When the reaction Mo(CO)6 → Mo(CO)5* + CO at a full inhibitor layer of benzotriazole (bound by benzotriazole + OH* → C6H4N3* + H2O; 2.1 per nm²), less one molecule per cell, on amorphous SiO2 with 4.1 OH/nm² (1.45 nm² surface unit cell, gas-phase pressure of 10 Pa) is calculated with transition-state theory on r2SCAN+rVV10 (remark: not checked against measurements; one patch of a glass that a learned potential made; the reference layer relaxed to a lower form; the slab has a lower form; with estimated vibrations), the base-10 logarithm of the per-site net rate in s⁻¹ at 150 °C, assuming no competing reactions is -9.0, the base-10 logarithm of the per-site net rate in s⁻¹ at 250 °C, assuming no competing reactions is -7.3 and the base-10 logarithm of the per-site net rate in s⁻¹ at 350 °C, assuming no competing reactions is -6.0.
When the reaction Hf(NMe2)4 → C8H23HfN4* + H* (by C-H scission; Hf(NMe2)4 = tetrakis(dimethylamido)hafnium) at a full inhibitor layer of butanal (bound by butanal → C4H7O* + ½ H2; 3.8 per nm²) on bare ruthenium(0001) (1.57 nm² surface unit cell, gas-phase pressure of 10 Pa) is calculated with transition-state theory on optB88-vdW//r2SCAN+rVV10 (remark: not checked against measurements; a product has no bond to the surface, and might desorb; assumes that the H is carried off; with estimated vibrations), the base-10 logarithm of the per-site net rate in s⁻¹ at 150 °C, assuming no competing reactions is -10.2, the base-10 logarithm of the per-site net rate in s⁻¹ at 250 °C, assuming no competing reactions is -9.5 and the base-10 logarithm of the per-site net rate in s⁻¹ at 350 °C, assuming no competing reactions is -9.0.
We ran transition-state theory on optB88-vdW//r2SCAN+rVV10 on the reaction [C4H10O3P]H* + Hf(NEtMe)4 → [C4H10O3P]Hf(NEtMe)3* + HNEtMe (Hf(NEtMe)4 = tetrakis(ethylmethylamido)hafnium) at a full inhibitor layer of butylphosphonic acid (bound by BuPO3H2 + OH* → PC4H10O3* + H2O; 3.3 per nm²) on amorphous HfO2 with 6.7 OH/nm² (1.19 nm² surface unit cell, gas-phase pressure of 10 Pa) (remark: not checked against measurements; from a constrained structure, not a true saddle; one patch of a glass that a learned potential made; with estimated vibrations) and found that its base-10 logarithm of the per-site net rate in s⁻¹ at 150 °C, assuming no competing reactions is -1.0, its base-10 logarithm of the per-site net rate in s⁻¹ at 250 °C, assuming no competing reactions is -2.2 and its base-10 logarithm of the per-site net rate in s⁻¹ at 350 °C, assuming no competing reactions is -3.0.
When the reaction O-H* + Hf(MeCp)2Me(OMe) → O-Hf(MeCp)2(OMe)* + CH4 (Hf(MeCp)2Me(OMe) = methoxo(methyl)bis(methylcyclopentadienyl)hafnium) on OH- and NH-terminated β-Si3N4(0001) (6.0 OH/nm², 6.0 NH/nm²) (1.50 nm² surface unit cell, gas-phase pressure of 10 Pa) is calculated with transition-state theory on ωB97M-V//r2SCAN+rVV10 (remark: r2SCAN+rVV10 missed its lab check on sticking probabilities; a lower path may exist; the slab has a lower form; with estimated vibrations), the base-10 logarithm of the per-site net rate in s⁻¹ at 150 °C, assuming no competing reactions is 0.0, the base-10 logarithm of the per-site net rate in s⁻¹ at 250 °C, assuming no competing reactions is -0.3, the base-10 logarithm of the per-site net rate in s⁻¹ at 350 °C, assuming no competing reactions is -0.5 and the base-10 logarithm of the per-site net rate in s⁻¹ at 450 °C, assuming no competing reactions is -0.6.
When the reaction C2H5S* → C2H5* + S* at a full inhibitor layer of ethanethiol (bound by EtSH → C2H5S* + ½ H2; 5.9 per nm²) on bare molybdenum(110) (surface cell area 1.54 nm²) is calculated with transition-state theory on rev-vdW-DF2//r2SCAN+rVV10 (remark: r2SCAN+rVV10 missed its lab check on layers' densities and losses; the loss may only thin the layer; the product can fall back, so it assumes a further step that takes 1 s; the products may lie far above their lowest places), the base-10 logarithm of the per-site net rate in s⁻¹ at 150 °C, assuming no competing reactions is -2.1, the base-10 logarithm of the per-site net rate in s⁻¹ at 250 °C, assuming no competing reactions is -1.7, the base-10 logarithm of the per-site net rate in s⁻¹ at 350 °C, assuming no competing reactions is -1.4 and the base-10 logarithm of the per-site net rate in s⁻¹ at 450 °C, assuming no competing reactions is -1.2.
We ran transition-state theory on r2SCAN+rVV10 on the reaction PhPO3H2 → C6H6O3P* + H* (by C-H scission; PhPO3H2 = phenylphosphonic acid) on bare tungsten(110) (1.13 nm² surface unit cell, gas-phase pressure of 10 Pa) (remark: this method missed its lab check on sticking probabilities; assumes that the H is carried off; with estimated vibrations) and found that its base-10 logarithm of the per-site net rate in s⁻¹ at 150 °C, assuming no competing reactions is 2.6, its base-10 logarithm of the per-site net rate in s⁻¹ at 250 °C, assuming no competing reactions is 4.1, its base-10 logarithm of the per-site net rate in s⁻¹ at 350 °C, assuming no competing reactions is 4.2 and its base-10 logarithm of the per-site net rate in s⁻¹ at 450 °C, assuming no competing reactions is 4.2.
We ran transition-state theory on rev-vdW-DF2//r2SCAN+rVV10 on the reaction C4H12NOSi* + H2 → C4H13NOSi + H* at a full inhibitor layer of bis(dimethylamino)dimethylsilane (bound by SiMe2(NMe2)2 + H* → SiC4H12N* + C2H7N; 1.8 per nm²) on amorphous Al2O3 with 7.2 OH/nm² (1.11 nm² surface unit cell, gas-phase pressure of 10 Pa) (remark: r2SCAN+rVV10 missed its lab check on layers' densities and losses; an unconfirmed saddle; one patch of a glass that a learned potential made; the slab has a lower form; with estimated vibrations) and found that its base-10 logarithm of the per-site net rate in s⁻¹ at 150 °C, assuming no competing reactions is -20.4, its base-10 logarithm of the per-site net rate in s⁻¹ at 250 °C, assuming no competing reactions is -15.8, its base-10 logarithm of the per-site net rate in s⁻¹ at 350 °C, assuming no competing reactions is -12.8 and its base-10 logarithm of the per-site net rate in s⁻¹ at 450 °C, assuming no competing reactions is -10.5.
We ran transition-state theory on HSE06-D3(BJ)//r2SCAN+rVV10 on the reaction HfCl4 → HfCl3* + Cl* at a full inhibitor layer of acetylacetone (enol) (bound by Hacac + OH* → C5H7O2* + H2O; 2.8 per nm²) on Cu2O(100) slab with 5.6 bridge-bonded OH per nm² (native Cu oxide model) (1.43 nm² surface unit cell, gas-phase pressure of 10 Pa) (remark: not checked against measurements; from a constrained structure, not a true saddle; in the adsorbed product the ligand only bridges to the surface; the product can fall back, so it assumes a further step that takes 1 s; the top may be a constrained point on the way into the layer; with estimated vibrations) and found that its base-10 logarithm of the per-site net rate in s⁻¹ at 150 °C, assuming no competing reactions is -3.4, its base-10 logarithm of the per-site net rate in s⁻¹ at 250 °C, assuming no competing reactions is -5.2 and its base-10 logarithm of the per-site net rate in s⁻¹ at 350 °C, assuming no competing reactions is -6.3.
We ran transition-state theory on r2SCAN+rVV10 on the reaction [C2H3O2]* + WF6 → F* + [C2H3O2]WF5* at a full inhibitor layer of acetic acid (bound by AcOH → C2H3O2* + ½ H2; 5.6 per nm²) on bare TiN(100) (1.78 nm² cell, gas at 10 Pa) (remark: not checked against measurements; an unconfirmed saddle; its electronic state is in doubt; the adsorbed precursor is ionized, so this holds only at about one per cell; the product can fall back, so it assumes a further step that takes 1 s; with estimated vibrations) and found that its base-10 logarithm of the per-site net rate in s⁻¹ at 250 °C, assuming no competing reactions is -6.2, its base-10 logarithm of the per-site net rate in s⁻¹ at 400 °C, assuming no competing reactions is -7.7 and its base-10 logarithm of the per-site net rate in s⁻¹ at 550 °C, assuming no competing reactions is -8.6.
When the reaction Hf(NEtMe)4 → C12H31HfN4* + H* (by C-H scission; Hf(NEtMe)4 = tetrakis(ethylmethylamido)hafnium) at a full inhibitor layer of 3-hexyne (bound by hexyne → C6H9* + ½ H2; 2.7 per nm²) on bare copper(111) (1.48 nm² surface unit cell, gas-phase pressure of 10 Pa) is calculated with transition-state theory on rev-vdW-DF2//r2SCAN+rVV10 (remark: not checked against measurements; a product has no bond to the surface, and might desorb; an unconfirmed saddle; assumes that the H is carried off; the inhibitors move aside, over an unknown barrier; with estimated vibrations), the base-10 logarithm of the per-site net rate in s⁻¹ at 150 °C, assuming no competing reactions is -14.5, the base-10 logarithm of the per-site net rate in s⁻¹ at 250 °C, assuming no competing reactions is -12.6 and the base-10 logarithm of the per-site net rate in s⁻¹ at 350 °C, assuming no competing reactions is -11.2.
We ran transition-state theory on optB88-vdW//r2SCAN+rVV10 on the reaction N-H* + HfCp(NMe2)3 → N-Hf(C5H5)(NMe2)2* + HNMe2 (HfCp(NMe2)3 = (cyclopentadienyl)tris(dimethylamido)hafnium) on amorphous Si2N2O (1.7 NH2/nm², 3.4 OH/nm², 3.4 NH/nm²) (1.18 nm² surface unit cell, gas-phase pressure of 10 Pa) (remark: r2SCAN+rVV10 missed its lab check on sticking probabilities; a lower path may exist; its edge-sharing tetrahedra may be unusually reactive; one patch of a glass that a learned potential made; the slab has a lower form; with estimated vibrations) and found that its base-10 logarithm of the per-site net rate in s⁻¹ at 150 °C, assuming no competing reactions is 2.9, its base-10 logarithm of the per-site net rate in s⁻¹ at 250 °C, assuming no competing reactions is 1.8, its base-10 logarithm of the per-site net rate in s⁻¹ at 350 °C, assuming no competing reactions is 1.0 and its base-10 logarithm of the per-site net rate in s⁻¹ at 450 °C, assuming no competing reactions is 0.5.
When the reaction O-H* + Ru(tmm)(CO)3 → O-Ru(CO)3(tmm·H)* (Ru(tmm)(CO)3 = tricarbonyl(trimethylenemethane)ruthenium) at a full inhibitor layer of 3-hexyne (bound by hexyne + H* → C6H11*; 2.7 per nm²) on amorphous TiO2 with 4.1 OH/nm² (1.46 nm² surface unit cell, gas-phase pressure of 10 Pa) is calculated with transition-state theory on rev-vdW-DF2//r2SCAN+rVV10 (remark: not checked against measurements; one patch of a glass that a learned potential made; the product can fall back, so it assumes a further step that takes 1 s; with estimated vibrations), the base-10 logarithm of the per-site net rate in s⁻¹ at 150 °C, assuming no competing reactions is -23.6, the base-10 logarithm of the per-site net rate in s⁻¹ at 250 °C, assuming no competing reactions is -21.8 and the base-10 logarithm of the per-site net rate in s⁻¹ at 350 °C, assuming no competing reactions is -20.5.
When the reaction Si(nPr)(OMe)3 → Si(nPr)(OMe)2* + OMe* (Si(nPr)(OMe)3 = trimethoxy(propyl)silane) on hydroxylated m-ZrO2(-111) with 4.5 bridging OH/nm² (1.33 nm² surface unit cell, gas-phase pressure of 10 Pa) is calculated with transition-state theory on rev-vdW-DF2//r2SCAN+rVV10 (remark: this method missed its lab check on sticking probabilities; includes a rearrangement of the surface; the product can fall back, so it assumes a further step that takes 1 s; with estimated vibrations), the base-10 logarithm of the per-site net rate in s⁻¹ at 150 °C, assuming no competing reactions is -4.0, the base-10 logarithm of the per-site net rate in s⁻¹ at 250 °C, assuming no competing reactions is -5.9, the base-10 logarithm of the per-site net rate in s⁻¹ at 350 °C, assuming no competing reactions is -8.1 and the base-10 logarithm of the per-site net rate in s⁻¹ at 450 °C, assuming no competing reactions is -9.7.